wurtzite Al₀.₇₅Sc₀.₂₅N with substitutional Hf (2.08% of cations) and substitutional C (2.08% of anions), stress-free, one quasi-random Al35Sc12HfCN47 cell, single domain by HSE06 (remark: not checked against measurements) → elastic constant C11 330 GPa, elastic constant C12 150 GPa, elastic constant C13 130 GPa, elastic constant C33 232 GPa, elastic constant C44 108 GPa
polar orthorhombic (Pca21) HfO2 with Mg on 3.12% of the cation sites and compensating vacancies on 1.56% of the O sites, (001) film at 0% biaxial strain, one quasi-random Hf31MgO63 cell, single domain, axis 1 the long one and 3 along the polarization as counted from fluorite by r2SCAN (remark: not checked against measurements) → elastic constant C11 369 GPa, elastic constant C22 401 GPa, elastic constant C33 404 GPa, elastic constant C23 130 GPa, elastic constant C13 107 GPa, elastic constant C12 139 GPa